Computed values

PW91 gives an ultrathin sheet of GaSe (gallium(II) selenide) a CBM depth below vacuum of 4.07 eV.
DFT (PBE) predicts that hexagonal zinc telluride (space group P63mc, hexagonal) has an E_f of -0.46 eV per atom. In experiments on ZnTe (zincblende, F-43m), the formation enthalpy is -120.5 kJ/mol (298 K).
DFT (PBEsol) predicts that an ultrathin sheet of VHfS2Se2 (-1% uniaxial strain along a shortest lattice vector) has an in-plane lateral strain of 0.187 %.
DFT (PBE) gives tetragonal Ba2NbSnO6 (space group P4/mmm, tetragonal) (+1.5% biaxial strain in the (001) plane) a density of states within about 0.2 eV of the Fermi energy of 0.109 states/eV per atom and an average in-plane stress (tensile positive) of 4.013 GPa.
DFT (PBEsol) predicts that hexagonal RbLi4La (space group P6/mmm, hexagonal) (-3% uniaxial strain along [0001], other dimensions held) has an average nearest-neighbor distance of 3.255 angstrom, a smallest first-neighbour distance of lanthanum of 3.382 angstrom and a longest La–neighbour distance in the first coordination sphere of 3.382 angstrom.
DFT (PBEsol) predicts that SiGe (space group P3m1) (+2% uniaxial strain along [0001]) has a strain energy of 4.182 meV/atom and a tension-positive uniaxial stress of 3.116 GPa.
DFT (PBE) gives tetragonal ScGeSbTe4 (space group I-4m2, tetragonal) a cell volume per atom of 31.0 Å3/atom.
rVV10 predicts that Sr2Fe2O5 (space group P4/mmm) (remark: doubtful: it includes the strain energy of another functional's geometry) has an E_f of -2.26 eV per atom. Experiment gives Sr2Fe2O5 (Ima2) a formation enthalpy of -509.6 kcal/mol (298 K).
MACE-MPA-0 (machine-learned potential) predicts that monoclinic SnGe2SiO8 (space group Pm, monoclinic) (-4.5% uniaxial strain along [010]) has a strain energy of 23.85 meV/atom and a tension-positive uniaxial stress of -17.57 GPa.
PET-OMAD-S (machine-learned potential) gives orthorhombic RbYCdN2 (space group P222, orthorhombic) (-1.2% biaxial strain in the (100) plane) a strain energy of 2.160 meV/atom and an average in-plane stress (tensile positive) of -1.208 GPa.
DFT (PBEsol) predicts that Sn7Si (space group Cm) (+0.75% biaxial strain in the (001) plane) has a cell volume per atom of 33.0 Å3/atom.
PBE+D3(BJ) gives monoclinic InAlSe2 (space group Cm, monoclinic) (-1% uniaxial strain along [100]) (remark: doubtful) a CBM effective mass of 0.24 m_e.